Q: What does HSE06+MBD (on r2SCAN+D3's structures) give for C10H17 (P-1) (scheme: MBD, parts: chains)?
A: The HSE06+MBD chain binding energy is 65 meV/Å.